Simulation summary

According to HSE06+D3(BJ), a two-dimensional structure of VTeSe₄ (space group No. 12) (1L) (remark: doubtful) has a calculated Eg of 0.34 eV. At the r2SCAN meta-GGA level, the (11-20) facet of TlHoS₂ (space group No. 166) (4.0 Å thick) (remark: not the ground state) shows a net spin moment of 1.00 Bohr magnetons per atom. According to DFT (PBEsol), Cu substituting for Co in Hf2MnCo3 (space group R-3m) (1 in 12) has a density of states within about 0.4 eV of the Fermi energy of 1.079 states/eV per atom, a near-EF spin polarization of -1.24 %, a total spin magnetic moment of the cell of 11.29 Bohr magnetons and a largest atomic spin magnetic moment of 1.975 Bohr magnetons. At the r2SCAN meta-GGA level, Zn₄Cd₃O₇ (space group No. 8) shows a calculated largest Eg near the Fermi energy of 0.234 eV and a calculated energy gap between occupied and unoccupied states of 0.234 eV. At the optPBE-vdW level, neutral V_Zn (site 3 of 5) in GaZn₇La₂ (space group No. 115) (calculated in a cell of 30 atoms) shows a density of states within about 0.4 eV of the Fermi energy of 0.607 states/eV per atom. According to HSE06 hybrid DFT, Ga_Ti (3-fold site) in Ti₈C₅ (space group No. 166) (1 of 16 replaced) has a substitutional energy of 1.89 eV. According to r2SCAN+rVV10, the (110) facet of LaOH (space group No. 216) (9.9 Å thick) has an ionization energy of 4.50 eV. According to r2SCAN meta-GGA, neutral V_Mg (next to 4 Au, 6 Mg and 4 Zn) in ZnAu₂Mg₃ (space group No. 123) (calculated in a cell of 24 atoms) has an average outward displacement of the defect's nearest neighbors of -0.165 Å and a maximum atomic displacement in the host lattice of 0.512 Å. At the PET-MAD-S 1.6 (machine-learned potential) level, MoV₂Si (space group No. 40) (remark: without LO-TO splitting) shows a highest-frequency Γ mode without LO–TO splitting of 377 cm^-1. At the DFT (PBEsol) level, the (100) facet of Au₄Ti₃ (space group No. 139) (8.4 Å thick) shows a workfunction of 4.09 eV. According to DFT (PBEsol), MnFe4Ni5 (space group P4/m) (remark: without LO-TO splitting) has a highest-frequency Γ mode without LO–TO splitting of 305 cm^-1. At the HSE06 hybrid DFT level, neutral V_Pd (site 3 of 3) in AlGa₃Pd₄La₂ (space group No. 115) (calculated in a cell of 30 atoms) shows a density of states within about 0.4 eV of the Fermi energy of 0.563 states/eV per atom. At the r2SCAN meta-GGA level, Ga_Sb (site 3 of 3) in AgIr₃La₂Sb₄ (space group No. 21) (1 of 12 replaced) shows a density of states within about 0.4 eV of the Fermi energy of 0.463 states/eV per atom. At the TM level, the (100) surface of Mg8In3 (space group C2/m) (9.6 Å film) shows a workfunction of 3.72 eV. At the r2SCAN meta-GGA level, the (100) facet of ZnNa₂SiSe₄ (space group No. 82) (13.3 Å thick) shows a CBM depth below vacuum of 3.21 eV. At the r2SCAN meta-GGA level, AlIr₂TaSr (space group No. 119) shows a volume of 20.1 Å³/atom. At the DFT (PBEsol) level, neutral Ti_Fe in Fe₃TiC (space group No. 221) (35-site supercell, all Δμ = 0 relative to the elemental phases) shows a formation enthalpy of 0.96 eV. According to HSE12, the (100) facet of AlInCu₂Se₄ (space group No. 121) (8.5 Å thick) has an ionization energy of 5.41 eV. At the HSE06 hybrid DFT level, a (110)-oriented film of AlMg₂Ca₃ (t ≈ 11 Å, outermost Ca atoms replaced with La) shows a density of states within about 0.2 eV of the Fermi energy of 0.586 states/eV per atom. At the r2SCAN+D3(BJ)-ATM level, neutral V_N (site 3 of 4) in GaIn₆ScN₈ (space group No. 12) (calculated in a cell of 32 atoms) shows a calculated energy gap between occupied and unoccupied states of 0.000 eV. At the r2SCAN meta-GGA level, a neutral Ir-on-Ni antisite in IrNiCu2Al4 (space group Cmm2) (32-atom cell) shows an average outward displacement of the defect's nearest neighbors of 0.026 Å and a maximum atomic displacement in the host lattice of 0.066 Å. According to HSE06 hybrid DFT, neutral V_C (site 4 of 4) in Nb₃Ta₅C₈ (space group No. 123) (32-site supercell, all Δμ = 0 relative to the elemental phases) (remark: doubtful: it includes the strain energy of another functional's geometry) has a formation enthalpy of 0.64 eV. According to vdW-DF3-opt1, S_Se (site 2 of 5) in ZnCd₅Se₅Te (space group No. 1) (1 of 10 replaced) (remark: doubtful: it includes the strain energy of another functional's geometry) has a substitutional energy of -0.25 eV. At the HSE06 hybrid DFT level, neutral V_C (site 4 of 7) in TiNb₃Hf₃C₇ (space group No. 8) (42-site supercell, all Δμ = 0 relative to the elemental phases) (remark: doubtful: it includes the strain energy of another functional's geometry) shows a formation enthalpy of 0.67 eV.